{"formula": "NiMnSc2O6", "sg": "P21/c", "xc": "r2SCAN+U", "nearest neighbours (Mn–O) [Å]": 1.88, "nearest neighbours (Ni–O) [Å]": 2.01, "nearest neighbours (Sc–O) [Å]": 2.07}